{"compound": "4H-carborundum", "space_group": "P6₃mc", "system": "tin in an interstitial position (Snᵢ), in the lowest form on its migration path", "method": "DFT (r2SCAN)", "remark": "a rival form or path lies close; not checked against measurements", "lowest principal elastic dipole moment at charge +2 and E_F = E_v (positive sign: defect expands the lattice) [eV]": 25.5, "middle of the three eigenvalues of the elastic dipole P, charge state q = +2, Fermi level pinned at the VBM, P > 0 for expansion [eV]": 31.4, "largest principal value of the elastic dipole tensor in charge state +2 with the Fermi level at the VBM (positive for lattice expansion) [eV]": 33.1}
{"compound": "hafnium(IV) oxide", "space_group": "Pca2₁", "system": "fluorine–hydrogen defect pair (F_O–Hᵢ), in its lowest form at each charge", "method": "DFT (r2SCAN)", "remark": "the pair may not be bound; not checked against measurements", "lowest principal elastic dipole moment at charge +2 and E_F = E_v (positive sign: defect expands the lattice) [eV]": -1.5, "middle of the three eigenvalues of the elastic dipole P, charge state q = +2, Fermi level pinned at the VBM, P > 0 for expansion [eV]": 5.6, "largest principal value of the elastic dipole tensor in charge state +2 with the Fermi level at the VBM (positive for lattice expansion) [eV]": 7.2}